{"compound": "MoReSe4", "space_group": "P-6m2", "method": "DFT-r2SCAN", "remark": "doubtful: a missing or small moment may come from starting with too little spin, or none", "density of electronic states g(E) within roughly 0.2 eV on either side of the Fermi level [states/eV per atom]": 0.551}